First-principles data

[DFT-r2SCAN] ZnLiNaTe₂ (P3m1), +1.5% biaxial strain parallel to (0001): m_e* = 0.14 mₑ